r²SCAN+SOC run on Co2RuZnC (P4/mmm) finished: MAE density = -1.72 MJ/m³, magnetic anisotropy energy (MAE) = -0.30 meV per magnetic atom
r²SCAN run on Ni4ZnGa3 (P4/mmm, #123) finished: number of electrons in occupied 4p states per Ga atom = 2.6, occupied Ga 4p band center relative to the Fermi level = -4.62 eV
r²SCAN run on La3Ni4Si2 (C2/m, #12) finished: color coordinate L* = 77, CIELAB a* = 1, CIELAB b* = 1, CIE 1976 a,b chroma = 1
r²SCAN+rVV10 run on TeSe (P212121, #19) finished: effective mass of electrons = 0.54 m₀
HSE06 run on NiAlON (P4/nmm) finished: calculated energy gap = 0.0 eV
r²SCAN+U run on Sr2FeSbO6 (P-1) finished: mean atoms-in-molecules (AIM) basin volume for Sr = 15.7 Å³, mean atoms-in-molecules (AIM) basin volume for Fe = 7.4 Å³, mean atoms-in-molecules (AIM) basin volume for Sb = 8.6 Å³, mean atoms-in-molecules (AIM) basin volume for O = 12.9 Å³
r²SCAN run on Hf3RhN (Cmcm) finished: calculated energy gap = 0.0 eV
r²SCAN run on TaCo2B2 (P21/m, #11) finished: interband part of Im ε(ω) at a photon energy of 3 eV = 17, interband part of Im ε(ω) at a photon energy of 5 eV = 10
HSE06 run on KAu2AsS4 (I222, #23) finished: calculated energy gap = 1.7 eV
r²SCAN run on Sr2LuBiO6 (P21/c) finished: Pugh ratio (K/G) = 1.85, longitudinal speed of sound = 5.57 km/s, S-wave velocity V_S = 3.12 km/s, mean sound speed = 3.48 km/s, characteristic Debye temperature Θ = 424 K, minimum phonon thermal conductivity = 1.1 W m⁻¹ K⁻¹
r²SCAN run on YNi2Sn (P63/mmc, #194) finished: color coordinate L* = 74, CIELAB a* = 3, CIELAB b* = 10, CIE 1976 a,b chroma = 11
r²SCAN run on AcMgHgH (P4/nmm, #129) finished: plasma frequency = 4.63 eV, rms Fermi velocity ⟨v_F²⟩^(1/2) = 6.19 ×10⁵ m/s, ρ_0λ product = 14.6 ×10⁻¹⁶ Ω m², minimum plasma frequency = 2.88 eV, maximum plasma frequency = 5.29 eV, resistivity–mean free path product along the best axis = 11.1 ×10⁻¹⁶ Ω m²